First-principles data

Formula  Symmetry  Method  Result
NdThP3Se  P21/m  PBEsol  average surface energy γ_avg of the Wulff particle 0.64 J m-2; Wulff area fraction of the main facet family 47 %; equilibrium crystal shape (ECS) flatness 1.95; Wulff shape elongation 1.09; sphericity Ψ of the equilibrium particle shape 0.81; formation energy of a 5 nm nanoparticle -1.169 eV per atom
NV⁻ center in diamond with Si at the back site under (+1, −2, −0.5)% strain  -  PBE spin-spin tensor  zero-field splitting D 2783 MHz; E 160 MHz
NV⁻ center with Sn at a back site in 3C-SiC with 2.1% ¹³C and 2.2% ²⁹Si under (0, 0, +1)% strain  -  r²SCAN hyperfine tensors in a cluster-correlation expansion  inhomogeneous dephasing time T2* 0.702 µs; T2 (Hahn echo) 1.57 ms
hexagonal perovskite Ba5O15Ta4  -  r2SCAN  volumetric mass density 7.94 g/cc; energy relative to the most stable decomposition products -41 meV/atom; crystal binding energy relative to isolated atoms 6.84 eV per atom
orthorhombic DyIrSi (201) surface  Pnma  r2SCAN  surface energy per unit area 1.6 J m-2
Ga3InAs4 on GaAs at −0.4% strain, cation first  -  PBEsol  magnitude of the barrier strain 2.24 %
WS2 containing 10^17.6 Nb atoms/cm³, grown at 1100 °C and anion richness 0.8 (0 = anion-poor, 1 = anion-rich)  -  VASP (PBEsol with hybrid band edges)  log10 of the free hole concentration p in cm⁻³ 16.70; chemical potential excess over saturation -1.49 eV
tetragonal SiTcY  P4/nmm  r2SCAN  total magnetic moment per atom 0.1 μB/atom